First-principles data

We ran GFN1-xTB (tight binding) on trigonal W<sub>4</sub>S<sub>3</sub>Se<sub>5</sub> (space group P3m1) (P3m1 site ordering, fraction of unlike pairs = 10%) and found that its energy relative to the P3m1 ordering with 30% unlike pairs is -1.300 meV/atom.